Calculated properties

melt-quenched amorphous Ge50Se25Te25
functional: r2SCAN with HSE06's shift
remark: a learned potential made the glass; this method failed a lab check: Tauc gap, between like materials
calculated Tauc gap: 0.518 eV

melt-quenched amorphous HfO2-TiO2-La2O3 (molar ratio 57.1:37:5.8)
functional: r2SCAN with HSE06's shift
remark: a learned potential made the glass
calculated Tauc gap: 4.30 eV
refractive index at 633 nm: 2.170

melt-quenched amorphous S36Te34Si30
functional: r2SCAN with HSE06's shift
remark: a learned potential made the glass; this method failed a lab check: Tauc gap, between like materials
calculated Tauc gap: 1.46 eV

melt-quenched amorphous SiO2-CaO-ZrO2 (molar ratio 58:33:9)
functional: r2SCAN with HSE06's shift
remark: a learned potential made the glass
calculated Tauc gap: 5.90 eV
refractive index at 633 nm: 1.650

melt-quenched amorphous Sb48Te27Se15As10
functional: r2SCAN with HSE06's shift
remark: a learned potential made the glass; this method failed a lab check: Tauc gap, between like materials
calculated Tauc gap: 0.580 eV

melt-quenched amorphous GeO2-ZrO2-TiO2 (30 mol% ZrO2 and 18 mol% TiO2, balance GeO2)
functional: r2SCAN with HSE06's shift
remark: a learned potential made the glass
calculated Tauc gap: 4.71 eV
refractive index at 633 nm: 1.941

melt-quenched amorphous HfO2-Al2O3-SiO2 (molar ratio 61.5:18.3:20.1)
functional: r2SCAN with HSE06's shift
remark: a learned potential made the glass
calculated Tauc gap: 5.79 eV
refractive index at 633 nm: 1.879

melt-quenched amorphous HfO2-SrO-ZrO2 (molar ratio 70:19:11)
functional: r2SCAN with HSE06's shift
remark: a learned potential made the glass
calculated Tauc gap: 5.52 eV
refractive index at 633 nm: 2.012

melt-quenched amorphous TiO2-Al2O3-SiO2 (molar ratio 80.2:9.9:9.9)
functional: r2SCAN with HSE06's shift
remark: a learned potential made the glass
calculated Tauc gap: 4.19 eV
refractive index at 633 nm: 2.184

melt-quenched amorphous Ge37S37Se26
functional: r2SCAN with HSE06's shift
remark: a learned potential made the glass; this method failed a lab check: Tauc gap, between like materials
calculated Tauc gap: 1.74 eV

melt-quenched amorphous Te38As28Se24Sb10
functional: r2SCAN with HSE06's shift
remark: a learned potential made the glass; this method failed a lab check: Tauc gap, between like materials
calculated Tauc gap: 0.853 eV

melt-quenched amorphous Se38As33Ge29
functional: r2SCAN with HSE06's shift
remark: a learned potential made the glass; this method failed a lab check: Tauc gap, between like materials
calculated Tauc gap: 1.02 eV

amorphous Ge50Si20Se30
functional: r2SCAN with HSE06's shift
remark: a learned potential made the glass; this method failed a lab check: Tauc gap, between like materials
calculated Tauc gap: 0.881 eV

melt-quenched amorphous B2O3-SiO2-ZnO-Al2O3 (molar ratio 19.7:38.2:34.4:7.6)
functional: r2SCAN with HSE06's shift
remark: a learned potential made the glass
calculated Tauc gap: 4.95 eV
refractive index at 633 nm: 1.596

melt-quenched amorphous Al2O3-SrO-SiO2 (molar ratio 25.8:40.3:34)
functional: r2SCAN with HSE06's shift
remark: a learned potential made the glass
calculated Tauc gap: 5.83 eV
refractive index at 633 nm: 1.627

amorphous Si52Al28P20 oxide
functional: r2SCAN with HSE06's shift
remark: a learned potential made the glass
calculated Tauc gap: 7.18 eV
refractive index at 633 nm: 1.478

melt-quenched amorphous Al2O3-SiO2-K2O-B2O3 (molar ratio 22:42.5:19.7:15.7)
functional: r2SCAN with HSE06's shift
remark: a learned potential made the glass
calculated Tauc gap: 6.26 eV
refractive index at 633 nm: 1.495

melt-quenched amorphous SnO2-In2O3-WO3 (molar ratio 60.3:28.2:11.5)
functional: r2SCAN with HSE06's shift
remark: a learned potential made the glass
calculated Tauc gap: 2.71 eV
refractive index at 633 nm: 2.091

melt-quenched amorphous GeO2-TiO2-Nb2O5-TeO2 (molar ratio 37.1:22.7:3.1:37.1)
functional: r2SCAN with HSE06's shift
remark: a learned potential made the glass
calculated Tauc gap: 3.94 eV
refractive index at 633 nm: 2.073

melt-quenched amorphous ZrO2-SrO (molar ratio 95:5)
functional: r2SCAN with HSE06's shift
remark: a learned potential made the glass
calculated Tauc gap: 5.11 eV
refractive index at 633 nm: 2.175

melt-quenched amorphous Ta2O5-Al2O3-SiO2 (molar ratio 49.1:26.3:24.6)
functional: r2SCAN with HSE06's shift
remark: a learned potential made the glass
calculated Tauc gap: 4.83 eV
refractive index at 633 nm: 1.914

melt-quenched amorphous Ge37Se34As29
functional: r2SCAN with HSE06's shift
remark: a learned potential made the glass; this method failed a lab check: Tauc gap, between like materials
calculated Tauc gap: 0.725 eV

amorphous Si76B24 oxynitride with 12% N
functional: r2SCAN with HSE06's shift
remark: a learned potential made the glass
calculated Tauc gap: 6.19 eV
refractive index at 633 nm: 1.504

melt-quenched amorphous Si0.65Al0.35O1.24N0.39
functional: r2SCAN with HSE06's shift
remark: a learned potential made the glass
calculated Tauc gap: 5.89 eV
refractive index at 633 nm: 1.685

amorphous Ta72Hf20Ti8 oxide
functional: r2SCAN with HSE06's shift
remark: a learned potential made the glass
calculated Tauc gap: 4.66 eV
refractive index at 633 nm: 2.086

melt-quenched amorphous SiO2-Al2O3-P2O5 (molar ratio 69.3:22.9:7.8)
functional: r2SCAN with HSE06's shift
remark: a learned potential made the glass
calculated Tauc gap: 6.70 eV
refractive index at 633 nm: 1.528

melt-quenched amorphous Se36S33Ge31
functional: r2SCAN with HSE06's shift
remark: a learned potential made the glass; this method failed a lab check: Tauc gap, between like materials
calculated Tauc gap: 1.78 eV

melt-quenched amorphous ZrO2-TiO2 (42 mol% TiO2, balance ZrO2)
functional: r2SCAN with HSE06's shift
remark: a learned potential made the glass
calculated Tauc gap: 4.23 eV
refractive index at 633 nm: 2.314

melt-quenched amorphous Te55Sb27Ge18
functional: r2SCAN with HSE06's shift
remark: a learned potential made the glass; this method failed a lab check: Tauc gap, between like materials
calculated Tauc gap: 0.459 eV

melt-quenched amorphous Si0.89B0.06Ca0.05O0.46N0.97
functional: r2SCAN with HSE06's shift
remark: a learned potential made the glass
calculated Tauc gap: 4.77 eV
refractive index at 633 nm: 1.846

melt-quenched amorphous HfO2-SiO2-Ta2O5-ZrO2 (molar ratio 55:28.6:5.8:10.6)
functional: r2SCAN with HSE06's shift
remark: a learned potential made the glass
calculated Tauc gap: 5.21 eV
refractive index at 633 nm: 1.947

melt-quenched amorphous HfO2-SiO2-ZrO2 (30 mol% SiO2 and 11 mol% ZrO2, balance HfO2)
functional: r2SCAN with HSE06's shift
remark: a learned potential made the glass
calculated Tauc gap: 5.67 eV
refractive index at 633 nm: 1.910